GdDyH<sub>6</sub> in P-6m2, 1 + 1 superlattice | MACE-MPA-0 (machine-learned potential) | G<sub>H</sub>: 63.26 GPa | isotropic Young's modulus in the Voigt–Reuss–Hill (VRH) scheme: 153.9 GPa | highest zone-center phonon frequency of the computed cell: 1369 1/cm | Poisson's ratio (Voigt–Reuss–Hill average): 0.216 | polycrystalline longitudinal sound velocity: 5.000 km/s | v<sub>t</sub> (polycrystal): 3.008 km/s
wurtzite germanium carbide in P6<sub>3</sub>mc | PBEsol+D3(BJ) | G<sub>H</sub>: 147.5 GPa | isotropic Young's modulus in the Voigt–Reuss–Hill (VRH) scheme: 345.9 GPa | elastic constant C<sub>11</sub>: 404.6 GPa | elastic constant C<sub>12</sub>: 90.97 GPa | elastic constant C<sub>13</sub>: 36.49 GPa | elastic constant C<sub>33</sub>: 445.6 GPa
Cr<sub>2</sub>TiTe<sub>2</sub>Se<sub>2</sub> in P2<sub>1</sub>/m, 2 + 2 superlattice | PET-OMat-S (machine-learned potential) | G<sub>H</sub>: 29.96 GPa | isotropic Young's modulus in the Voigt–Reuss–Hill (VRH) scheme: 74.33 GPa | Poisson's ratio (Voigt–Reuss–Hill average): 0.240 | polycrystalline longitudinal sound velocity: 3.830 km/s | v<sub>t</sub> (polycrystal): 2.239 km/s | θ<sub>D</sub> from elastic constants: 262.1 K
Pt<sub>6</sub>SnPb in R-3m, 2 + 2 superlattice | PET-OMat-S (machine-learned potential) | G<sub>H</sub>: 43.98 GPa | isotropic Young's modulus in the Voigt–Reuss–Hill (VRH) scheme: 122.0 GPa | Poisson's ratio (Voigt–Reuss–Hill average): 0.387 | polycrystalline longitudinal sound velocity: 3.627 km/s | v<sub>t</sub> (polycrystal): 1.559 km/s | θ<sub>D</sub> from elastic constants: 203.3 K